| compound | symmetry | case | functional | remark | result |
|---|---|---|---|---|---|
| monoclinic HfO2 | P21/c | interstitial F next to interstitial H, net spin 1 μB at charge -1 and 0 μB at charge -2, in a metastable form at charge -2 | HISS | one charge is never the lowest (negative U); a lower electronic state was found; the pair isn't bound at some charges; one charge would lose its carrier to a band; such values missed their lab check | Franck–Condon energy EFC in final charge state -1, from the ground-state geometry of initial charge state -2 0.87 eV; Huang–Rhys S of the final charge state -1 after a vertical transition at the geometry of charge state -2 24; effective phonon energy ħΩ in charge state -1, along the -1/-2 configuration coordinate 28 meV; Franck–Condon energy EFC in final charge state -2, from the ground-state geometry of initial charge state -1 0.64 eV; Huang–Rhys S of the final charge state -2 after a vertical transition at the geometry of charge state -1 17; effective phonon energy ħΩ in charge state -2, along the -1/-2 configuration coordinate 27 meV |
| aqueous half-reaction [Co(NH3)5(H2O)]³⁺ + e⁻ ⇌ [Co(NH3)5(H2O)]²⁺ | - | - | r²SCAN-D4/SMD//B3LYP-D4 with 12 explicit outer waters | the method's mean absolute error on like measurements is 0.30 V | E°_red (vs. SHE) -0.13 V |
| Mo(110), with half a layer of O in threefold hollows (2×1) | - | O atom (bonded to H and C, and to 2 Mo of the surface) of intact adsorbed hexafluoroacetylacetone (enol), coverage 0.89 per nm² | RPBE ΔSCF on r²SCAN+rVV10 geometries | its lab check passed, but had no case like this; at best metastable, as a reacted form is lower | O 1s core-level binding energy (CLBE, Fermi-level reference, aligned to one measured peak) 533.70 eV |
| Si2ON2 | Cmc21 | Ce on Si's site | DD-RSH-CAM | less sure for a partly filled d or f shell; a charge may not be stable; the host's gap may be too wide; not checked against measurements | (-1/-2) level relative to the valence band maximum 7.19 eV; (-1/-2) level's depth below the conduction band minimum 0.92 eV; (-2/-3) level relative to the valence band maximum 7.19 eV; (-2/-3) level's depth below the conduction band minimum 0.92 eV |
| methylated amorphous SiO2 (a model of SiOCH), with 2.8 Si-CH3 and 1.4 OH per nm² | - | reaction O-H* + SiH2(NEt2)2 → O-SiH2(NEt2)* + HNEt2 (SiH2(NEt2)2 = bis(diethylamino)silane) at a full inhibitor layer of (dimethylamino)trimethylsilane (bound by SiMe3(NMe2) + H* → SiC3H9* + C2H7N; 0.7 per nm²), 1.45 nm² cell, gas at 10 Pa | transition-state theory on HSE06-D3(BJ)//r²SCAN+rVV10 | not checked against measurements; a higher saddle may lie on the way; an unconfirmed saddle; one patch of a glass that a learned potential made; the by-product is still bonded; the slab may have a lower form; with estimated vibrations | log10 of the reverse rate constant in s⁻¹ at 250 °C 3.8 |
| gaseous ZrCpF⁺ | - | doublet, cation of: (cyclopentadienyl)fluorozirconium | ωB97X-D3(BJ) | - | Hirshfeld partial charge on zirconium 1.05 e; total Hirshfeld charge of the cyclopentadienyl group 0.21 e; Hirshfeld partial charge on fluorine -0.26 e; Hirshfeld spin population ρ_spin(Zr) 0.88; Hirshfeld spin density on the cyclopentadienyl ligand 0.12; Hirshfeld spin population ρ_spin(F) 0.00 |
| O interstitial near the amorphous Al₂O₃/amorphous InGaZnO₄ interface | - | 5.3 Å into the amorphous InGaZnO4 from interface 2, bonded to 1 Ga + 1 O + 1 Zn at charge +2, bonded to 1 Ga + 2 In at charge -2 | HISS | one site in one model; a metastable level in HSE06; not converged with the cell's size; its depth differs with its charge; the same calculation in HSE06 missed its lab check | -1/-2 trap level above the valence band edge of amorphous InGaZnO₄ 2.00 eV |
| RuAl (CsCl prototype), Σ5 (210)[001] symmetric tilt GB, Cl on Al site | - | one solute atom per 1.19 nm² | GGA-PBEsol | not checked against measurements | Rice-Wang change in work of separation per solute atom, solute at its most stable site on either fracture surface (negative if embrittling) -3.17 eV |
| V_O defect in the interface region of a-Al₂O₃ on a-InGaZn₄O₇ | - | 0.2 Å into the amorphous Al2O3 from interface 1 | HISS | one site in one model; a metastable level in HSE06; a nearby site is lower; a lower state of another sort isn't counted; the same calculation in HSE06 missed its lab check | +1/0 trap level above the valence band edge of amorphous InGaZn₄O₇ 2.94 eV |
| IrF₅* on Ir(111) | - | - | rev-vdW-DF2 | - | ΔE_ZPE upon adsorption 0 eV; net adsorbate charge (Bader partitioning of the electron density) -1.15 e; adsorption-induced work function shift Δφ for a surface area of 1.03 nm² per adsorbate 1.16 eV; highest harmonic wavenumber of the adsorbate 588 cm⁻¹ |
| the gas-phase ion-pair formation e⁻ + CoCp(CO)(N2) → Co(CO)(N2)⁺ + Cp⁻ + e⁻ | - | - | PBE0-D3(BJ)//ωB97X-D3(BJ) | not checked against measurements; a ground state's spin is unsure | thermochemical onset at 0 K 7.93 eV |
| the reaction CH3N(CH2)CHCH(CH3)O* → CH3CH(O)CHN(CH2)CH2* + H* on Si-terminated NiSi2(111) | - | - | RPBE//rev-vdW-DF2 | the barrier may be too low, as DFT didn't follow the whole path | activation barrier relative to the adsorbed reactant 0.94 eV |